With r2SCAN+rVV10, we obtain for the reaction H(g) + CH3* → CH4(g) (abstraction by a radical) at a surface Si atom at a step's edge on otherwise H-covered 4H-SiC(000-1) with bilayer steps (a neighbouring Si bears H, 2.62 nm² cell) a Bader net atomic charge on the reacting Si atom, transition state of 2.50 e, a Bader net atomic charge on the reacting C atom, transition state of -0.40 e and a Bader net atomic charge on the reacting H atom, transition state of -0.11 e. Calculations on the reaction OH* + AcOH → OAc* + H2O (surface group's replacement) on (101) face of α-cristobalite (SiO2) bearing 4.9 single silanols (≡Si–OH) per square nanometre (1.63 nm² supercell) with r2SCAN+rVV10 (remark: charges from the smooth valence density) yield a Bader atomic charge on the reacting Si centre at the saddle point of 3.24 e and a Bader atomic charge on the reacting H centre at the saddle point of 0.65 e.